DFT results

| compound | system | method | remark | result |
|---|---|---|---|---|
| pristine TiN(100) | bis(tert-butylimido)bis(dimethylamido)molybdenum adsorbed on a full inhibitor layer of bis(dimethylamino)dimethylsilane (bound by SiMe2(NMe2)2 → SiC4H12N* + C2H6N*; 1.1 per nm²), 1.78 nm² cell | r2SCAN+rVV10 | - | shortest distance from the molecule's H to the surface's Ti 2.82 Å; height of the precursor's Mo above the undisturbed layer's top heavy atom 3.2 Å; net Bader charge of the adsorbed molecule -0.02 e |
| non-crystalline TiO2 with 4.1 surface OH groups per square nanometer | bis(ethylcyclopentadienyl)ruthenium adsorbed on a full inhibitor layer of aniline (bound by aniline + OH* → C6H6N* + H2O; 2.7 per nm²), 1.46 nm² cell | r2SCAN+rVV10 | one patch of a glass that a learned potential made | shortest distance from the molecule's H to the surface's Ti 3.11 Å; height of the precursor's Ru above the undisturbed layer's top heavy atom -0.5 Å; net Bader charge of the adsorbed molecule -0.01 e |